Calculated properties

formula & symmetry & theory & magnetization M [μB/atom] \\
\hline
tetragonal Pd2NiGa & P4/mmm & DFT-LDA & 0.0 \\
TiTe3 & P4/mmm & DFT-LDA & 0.4 \\